Simulation summary

* BaCe(AsO4)2 in P-3: r2SCAN m$_{e}$* (DOS) 49 mₑ, electron effective density of states (Nc) at 300 K 8.7e+21 cm^-3, spacing of the two lowest CBs 0.16 eV, hole effective mass m$_{h}$* 4.7 mₑ, density of states effective mass of holes 8.8 mₑ, N$_{v}$ at 300 K 6.6e+20 cm^-3
* LaSr$_{2}$Se$_{3}$ in C2/m: r²SCAN+rVV10 density of states at the Fermi level 0.35 per eV per atom
* Sn$_{2}$Au$_{2}$Ni in I4$_{1}$/amd: r2SCAN reflectance at a wavelength of 450 nm 56 %, reflectance at a wavelength of 550 nm 64 %, reflectance at a wavelength of 633 nm 70 %, reflectance at a wavelength of 650 nm 70 %
* NH$_{4}$MnAs$_{3}$S$_{6}$ in R3: r²SCAN shifted to the HSE06 gap RI (long-wavelength limit) 2.45, high-frequency dielectric constant 6.02, refractive index n (λ = 589 nm) 2.64, zero-frequency electronic birefringence Δn(0) 0.217, birefringence at a wavelength of 589 nm 0.239, reciprocal dispersive power 9.0